DFT results

* Ba4As2HBr (space group R-3m): HSE06 hybrid DFT lowest optical phonon at the zone centre (negative if imaginary) 28.30 cm⁻¹
* tetragonal SrAgTeCl (space group P4/nmm): r2SCAN meta-GGA lowest optical phonon at the zone centre (negative if imaginary) 22.15 cm⁻¹, mean electronic relative permittivity 5.964, long-wavelength refractive index (mean over directions) 2.442
* GaAl4As3Bi2 (space group R3m): DFT (PBEsol) lowest optical phonon at the zone centre (negative if imaginary) 26.16 cm⁻¹, mean lattice thermal conductivity at 300 K 11.48 W/(m K), lattice thermal conductivity across the c axis at 300 K 14.41 W/(m K), mean lattice thermal conductivity at 300 K with a single isotope of each element 11.49 W/(m K)
* La3ZnN (space group P4/mmm): PET-OMat-S (machine-learned potential) lowest optical phonon at the zone centre (negative if imaginary) 71.42 cm⁻¹
* tetragonal In2Ga2BN5 (space group I-4m2): GFN1-xTB (tight binding) lowest optical phonon at the zone centre (negative if imaginary) -38.68 cm⁻¹
* tetragonal Nb2Pt (space group I4/mcm), under biaxial strain of +1.6% in the (001) plane: r2SCAN meta-GGA lowest optical phonon at the zone centre (negative if imaginary) 84.55 cm⁻¹
* monoclinic ordered Cd0.25Hg0.75O (space group Pm), under biaxial strain of -1% in the (010) plane: r2SCAN+D3(BJ) lowest optical phonon at the zone centre (negative if imaginary) -54.15 cm⁻¹
* monoclinic CsNaLi2Sn2S4 (space group Cm): DFT (PBEsol) lowest optical phonon at the zone centre (negative if imaginary) 15.66 cm⁻¹, mean electronic relative permittivity 5.272, long-wavelength refractive index (mean over directions) 2.296